crystal & symmetry & case & theory & average volume per atom [Å³ per atom] \\
\hline
trigonal CsNaHgF$_{6}$ & P312 & - & HISS+SOC & 21.2 \\
wolframite-type GaTaO$_{4}$ & - & - & B3LYP & 10.9 \\
rhombohedral ordered Mg$_{0.4}$Cd$_{0.6}$Se$_{0.2}$Te$_{0.8}$ & R3m & (10$\bar{1}$0) biaxial strain, ε = +2.4% & PET-MAD-S 1.6 (machine-learned potential) & 34.0 \\
orthorhombic SrHg$_{2}$O$_{3}$ & Immm & - & MACE-MPA-0 (machine-learned potential) & 16.5 \\